Computed values

Calculations on an O vacancy with 2 La in place of 2 Hf beside it near the interface of amorphous HfO2 on monolayer MoS2 (d_int = 1.1 Å (in a-HfO2, from interface #1)) with HSE06+D3(BJ) (remark: one site in one model; shallow levels aren't counted; the defect moves or rebonds away from this site; a nearby site is lower; a lower state of another sort isn't counted; includes a wider rearrangement of the stack) yield a thermodynamically stable charge state for a Fermi energy at the VBM of single-layer MoS2 of 2 e and a most stable charge state for E_F at the CBM of single-layer MoS2 of 0.00 e.
With DFT (r2SCAN), we obtain for the 12 non-hydroxyl O atoms (those within 4 Å of the defect) at interstitial H (charge -1; as a hydroxyl; nearest metals Ga at 2.6 Å, In at 2.7 Å, Ga at 2.8 Å, Ga at 3.1 Å and Ga at 3.2 Å) in amorphous In-Ga oxide (In:Ga = 1:5) (remark: not checked against measurements; a learned potential made the glass; metals trap two of the electrons, and in HSE06 such forms are almost never as stable as charge +1; includes a lasting rearrangement of the glass; without the cell's charged background, about 0.2 eV higher per unit of positive charge) an average initial-state O 1s BE shift vs. the same atoms in the defect-free cell of -0.04 eV.